DFT results

- Si in Fd-3m, ordered Sn-for-Si substitution (1 per 32 Si sites), cell formula Si<sub>31</sub>Sn, SG I-43m, charge 0, shear plane (111), shear direction [11-2], other σ<sub>ij</sub> = 0: r²SCAN distance between the Si-Sn neighbours that the load stretches most (at 17.5% shear strain) 2.579 Å, distance between the Si-Sn neighbours that the load stretches most (at 21% shear strain) 2.590 Å, distance between the Si-Sn neighbours that the load stretches most (at 24.5% shear strain) 2.602 Å, distance between the Si-Sn neighbours that the load stretches most (at 28% shear strain) 2.616 Å, distance between the Si-Sn neighbours that the load stretches most (at 31.5% shear strain) 2.635 Å, distance between the Si-Sn neighbours that the load stretches most (at 35% shear strain) 2.659 Å